Calculated properties

* barium gold gallium germanide (Ba2Au4GaGe3) [P-4m2, No. 115]: rev-vdW-DF2 D(E) averaged from about 0.4 eV below to about 0.4 eV above EF 0.469 states/eV per atom
* indium gallium selenide (In7GaSe8) [P3m1, No. 156], neutral indium-on-selenium antisite (In_Se) (site 7 of 8), calculated in a cell of 48 atoms: r2SCAN+D3(BJ) (remark: doubtful) total magnetization of the cell 0.333 Bohr magnetons, maximum spin magnetic moment on a single atom 0.041 Bohr magnetons
* AgCu4 intermetallic [C2/m, No. 12], (001) surface, 12.4 Å thin film: r²SCAN mean distance to the closest neighbouring atom 2.504 Å, vertical distance between the film's topmost and bottommost nuclei 11.28 Å, shortest interatomic contact 2.438 Å
* HfGeO4 [I41/a, No. 88], arsenic incorporated on the germanium sublattice (As_Ge), 12.5% As-doped: HSE cell length a 4.868 Å, c lattice constant 10.51 Å, average of the 4 shortest interatomic distances from the doping site 1.841 Å, volume change per atom 0.686 %